Simulation summary

Be2PH (space group R-3m) by derived from diffusion Monte Carlo on cohesion (with LDA's fixed nodes, against r2SCAN) -> decrease in E_coh on going to DMC 0.23 eV atom⁻¹
KCoS2 (space group I-4m2) by r2SCAN -> density 3.10 g cm⁻³, E_coh 3.64 eV atom⁻¹, Fermi-level density of states 0.657 per eV per atom